Calculated properties

| compound | symmetry | theory | remark | alloy formation enthalpy from the Fm-3m parent compounds Ba<sub>2</sub>MnWO<sub>6</sub> and Sr<sub>2</sub>MnWO<sub>6</sub> [meV/atom] |
|---|---|---|---|---|
| BaMnO₆SrW | F4̄3m, no. 216 | r2SCAN | doubtful: the cell and its end members may not have kept one structure | 5.703 |